Simulation summary

According to HSE06, cubic Ti-Mo compound TiMo2 in Fd-3m has a D(E) averaged from about 0.2 eV below to about 0.2 eV above EF of 0.374 states/eV per atom.

According to rMS-RPBEl, hexagonal Zr-Ga compound ZrGa2 in P6/mmm has a D(E) averaged from about 0.2 eV below to about 0.2 eV above EF of 0.182 states/eV per atom.